Formula & Method & Remark & Result \\
\hline
Mo (110) in contact with YTaO4 (010) & r2SCAN+rVV10 & this method failed a lab check: a work of adhesion's change between two substrates & ideal work of separation (W_sep) 1.37 J/m2; work of adhesion (lesser of the work of separation and twice the metal surface energy) 1.37 J/m2; angle of contact 126 ° \\
Mg (10-10)/HoTl (110) & r2SCAN+rVV10 & - & separation work 1.59 J/m2; shortest interfacial contact distance 2.79 angstrom; contact potential across the interface -0.105 eV \\
MoSe2 (0001)/AgScSe2 (10-10) & r2SCAN+rVV10 & - & separation work 0.256 J/m2; shortest interfacial contact distance 3.37 angstrom; interface dipole Δ -0.0267 eV \\
NdOCl (001)/GaP (100), lattice match 2 & r2SCAN+rVV10 & - & separation work 0.463 J/m2; shortest interfacial contact distance 2.85 angstrom; interface dipole Δ -0.251 eV \\
ZnO (10-10)/GaS (0001) & r2SCAN+rVV10 & - & separation work 0.415 J/m2; shortest interfacial contact distance 3.05 angstrom; interface dipole Δ 0.451 eV \\
P63/mmc BN(0001) on P4/nmm TmOI(001) & r2SCAN+rVV10 & - & separation work 0.272 J/m2; shortest interfacial contact distance 3.60 angstrom; interface dipole Δ -0.0714 eV \\
Hf3AlN (021)/CaO (100), lattice match 2 & r2SCAN+rVV10 & this method failed a lab check: work of separation & separation work 1.29 J/m2 \\
BiF3 (100)/InP (111)A, lattice match 2 & r2SCAN+rVV10 & - & separation work 0.844 J/m2; shortest interfacial contact distance 2.15 angstrom; interface dipole Δ 0.230 eV \\